Computed values

adsorbate-free monoclinic HfO₂(001) surface, ordered monolayer of the alcohol C8H18O (R-OH → RO* + H*, R = octyl, H* on a surface anion) | BEEF-vdW on rev-vdW-DF2 geometries (remark: this kind of calculation missed its lab check) | coverage Γ with the lowest energy per adsorbed molecule (2.53 or 3.79) 2.53 molecules/nm²
clean Cu(111), ordered monolayer of the carboxylic acid C12H24O2 (R-COOH → RCOO* + ½ H2, R = undecyl) | r²SCAN+rVV10 on rev-vdW-DF2 geometries (remark: this kind of calculation missed its lab check) | coverage Γ of lowest E per molecule (tested at 3.64, 4.55 and 5.21) 5.21 molecules/nm²